W (Im-3m), ordered alloy with P on 1 of 16 W sites, neutral W15P cell of symmetry Pm-3m, in tension along [100], other stresses relaxed by r2SCAN meta-GGA -> transverse strain ε⊥ orthogonal to [010] and the load under an applied tensile strain of 13.9% -4.4 %, transverse strain ε⊥ orthogonal to [010] and the load under an applied tensile strain of 15% -4.8 %, transverse strain ε⊥ orthogonal to [010] and the load under an applied tensile strain of 16.2% -5.4 %, transverse strain ε⊥ orthogonal to [010] and the load under an applied tensile strain of 17.5% -5.9 %
cubic niobium(III) nitride (Fm-3m), in tension along [221], other stresses relaxed by r2SCAN meta-GGA (remark: in r2SCAN the structure is unstable, or nearly so, even before it's strained) -> transverse strain ε⊥ orthogonal to [1-10] and the load under an applied tensile strain of 8.8% -1.6 %, transverse strain ε⊥ orthogonal to [1-10] and the load under an applied tensile strain of 10% -1.1 %
copper (Fm-3m), ordered alloy with Os substituting for 1 of 16 Cu atoms, neutral Cu15Os cell of symmetry Im-3m, in tension along [110], other stresses relaxed by r2SCAN meta-GGA (remark: run without spin, though a magnetic state lies lower at the highest stress) -> transverse strain ε⊥ orthogonal to [001] and the load under an applied tensile strain of 1% 0.2 %, transverse strain ε⊥ orthogonal to [001] and the load under an applied tensile strain of 2.5% 0.5 %, transverse strain ε⊥ orthogonal to [001] and the load under an applied tensile strain of 5% 1.2 %, transverse strain ε⊥ orthogonal to [001] and the load under an applied tensile strain of 6.2% 1.7 %, transverse strain ε⊥ orthogonal to [001] and the load under an applied tensile strain of 6.7% 1.9 %, transverse strain ε⊥ orthogonal to [001] and the load under an applied tensile strain of 7.5% 2.3 %
tetragonal niobium trialuminide (I4/mmm), D022 structure, in tension along [111], other stresses relaxed by r2SCAN meta-GGA (remark: past the first instability in r2SCAN) -> transverse strain ε⊥ orthogonal to [1-10] and the load under an applied tensile strain of 15% -2.9 %, transverse strain ε⊥ orthogonal to [1-10] and the load under an applied tensile strain of 17.5% -3.5 %, transverse strain ε⊥ orthogonal to [1-10] and the load under an applied tensile strain of 20% -4.1 %, transverse strain ε⊥ orthogonal to [1-10] and the load under an applied tensile strain of 22.5% -4.8 %, transverse strain ε⊥ orthogonal to [1-10] and the load under an applied tensile strain of 25% -5.3 %, transverse strain ε⊥ orthogonal to [1-10] and the load under an applied tensile strain of 27.5% -6.1 %
cubic nickel monoaluminide (Pm-3m), in compression along [100], other stresses relaxed by r2SCAN meta-GGA (remark: past the first instability in r2SCAN) -> transverse strain ε_[010] under an applied compressive strain of 10% 4.0 %
orthorhombic Ag3Sn (Pmmn), D0a structure, axes b < c < a, in tension along [001], other stresses relaxed by r2SCAN meta-GGA -> lateral strain in the [100] direction at 13.8% elongation -3.1 %, lateral strain in the [100] direction at 15% elongation -3.3 %
gallium monoarsenide (F-43m), ordered alloy with Sn substituting for 1 of 8 Ga atoms, neutral Ga7SnAs8 cell of symmetry F-43m, in tension along [111], other stresses relaxed by r2SCAN meta-GGA -> lateral strain in the [1-10] direction at 1% elongation -0.3 %, lateral strain in the [1-10] direction at 2.5% elongation -0.7 %, lateral strain in the [1-10] direction at 5% elongation -1.2 %, lateral strain in the [1-10] direction at 7.5% elongation -1.6 %, lateral strain in the [1-10] direction at 10% elongation -1.9 %, lateral strain in the [1-10] direction at 12.5% elongation -2.2 %
tetragonal tantalum trialuminide (I4/mmm), D022 structure, under a constant hydrostatic pressure of 4 GPa, in tension along [001], other stresses relaxed, stress and strain counted from the hydrostatic state by r2SCAN meta-GGA -> lateral strain in the [100] direction at 1% elongation -0.2 %, lateral strain in the [100] direction at 2.5% elongation -0.4 %, lateral strain in the [100] direction at 5% elongation -0.7 %, lateral strain in the [100] direction at 7.5% elongation -1.0 %, lateral strain in the [100] direction at 10% elongation -1.2 %, lateral strain in the [100] direction at 12.5% elongation -1.3 %
hexagonal zinc monoxide (P63mc), wurtzite structure, under a constant hydrostatic pressure of 8 GPa, in tension along [0001], other stresses relaxed, stress and strain counted from the hydrostatic state by r2SCAN meta-GGA -> transverse strain ε⊥ orthogonal to [2-1-10] and the load under an applied tensile strain of 15% -4.9 %, transverse strain ε⊥ orthogonal to [2-1-10] and the load under an applied tensile strain of 17.5% -5.5 %, transverse strain ε⊥ orthogonal to [2-1-10] and the load under an applied tensile strain of 20% -5.8 %, transverse strain ε⊥ orthogonal to [2-1-10] and the load under an applied tensile strain of 22.5% -5.7 %, transverse strain ε⊥ orthogonal to [2-1-10] and the load under an applied tensile strain of 23.8% -5.4 %, transverse strain ε⊥ orthogonal to [2-1-10] and the load under an applied tensile strain of 25% -3.8 %
elemental ruthenium (P63/mmc), ordered alloy with S substituting for 1 of 16 Ru atoms, neutral Ru15S cell of symmetry Pm, in tension along [0001], other stresses relaxed by r2SCAN meta-GGA (remark: the cell distorts with no load, and only one orientation of that was followed) -> transverse strain ε⊥ orthogonal to [2-1-10] and the load under an applied tensile strain of 10% -2.4 %, transverse strain ε⊥ orthogonal to [2-1-10] and the load under an applied tensile strain of 12.5% -3.0 %
cubic cobalt monoaluminide (Pm-3m), in compression along [111], other stresses relaxed by r2SCAN meta-GGA (remark: past the first instability in r2SCAN) -> transverse strain ε_[1-10] under an applied compressive strain of 30% 7.2 %
hexagonal boron nitride (P63/mmc), layered hexagonal structure, in tension along [2-1-10], other stresses relaxed by r2SCAN+rVV10 -> lateral strain in the [0001] direction at 1% elongation 0.0 %, lateral strain in the [0001] direction at 2.5% elongation 0.0 %, lateral strain in the [0001] direction at 5% elongation -0.4 %, lateral strain in the [0001] direction at 7.5% elongation 0.1 %, lateral strain in the [0001] direction at 10% elongation -0.1 %, lateral strain in the [0001] direction at 12.5% elongation -0.7 %
trigonal stannic sulfide (P-3m1), 1T polytype, in tension along [0001], other stresses relaxed by r2SCAN+rVV10 -> lateral strain in the [2-1-10] direction at 10% elongation -0.3 %, lateral strain in the [2-1-10] direction at 11.2% elongation -0.3 %, lateral strain in the [2-1-10] direction at 12.5% elongation -0.3 %, lateral strain in the [2-1-10] direction at 15% elongation -0.3 %, lateral strain in the [2-1-10] direction at 17.5% elongation -0.3 %
hexagonal hafnium metal (P63/mmc), in tension along [2-1-10], other stresses relaxed by r2SCAN meta-GGA -> lateral strain in the [0001] direction at 1% elongation -0.3 %, lateral strain in the [0001] direction at 2.5% elongation -0.6 %, lateral strain in the [0001] direction at 5% elongation -1.3 %, lateral strain in the [0001] direction at 6.2% elongation -1.7 %, lateral strain in the [0001] direction at 6.9% elongation -1.9 %, lateral strain in the [0001] direction at 7.5% elongation -2.2 %
SiC (F-43m), in compression along [111], other stresses relaxed by r2SCAN meta-GGA -> transverse strain perpendicular to the loading direction and to [1-10] at 24% compressive strain 5.5 %, transverse strain perpendicular to the loading direction and to [1-10] at 26% compressive strain 6.5 %, transverse strain perpendicular to the loading direction and to [1-10] at 28% compressive strain 8.5 %
orthorhombic molybdenum hemicarbide (Pbcn), ζ-Fe2N-type structure, axes a < c < b, in tension along [001], other stresses relaxed by r2SCAN meta-GGA (remark: past the first instability in r2SCAN) -> transverse strain ε⊥ orthogonal to [100] and the load under an applied tensile strain of 15% -3.2 %, transverse strain ε⊥ orthogonal to [100] and the load under an applied tensile strain of 17.5% -3.8 %, transverse strain ε⊥ orthogonal to [100] and the load under an applied tensile strain of 20% -4.1 %, transverse strain ε⊥ orthogonal to [100] and the load under an applied tensile strain of 22.5% -4.5 %, transverse strain ε⊥ orthogonal to [100] and the load under an applied tensile strain of 25% -4.7 %, transverse strain ε⊥ orthogonal to [100] and the load under an applied tensile strain of 27.5% -5.0 %